Calculated properties

| Crystal | Symmetry | Functional | Remark | Result |
|---|---|---|---|---|
| NaLaTiO4 | P4/nmm | r2SCAN | - | E_form -3.24 eV per atom |
| LiCuO2 | C2/m | r2SCAN | the crystal is unstable | energy required to liberate one O2 molecule 1.18 eV per molecule |
| Cd3SiO5 | P-43m | r2SCAN | - | E_form -1.80 eV per atom |
| CuFe2GaTe4 | I-42m | r²SCAN+rVV10 | - | calculated electronic band gap 0.27 eV |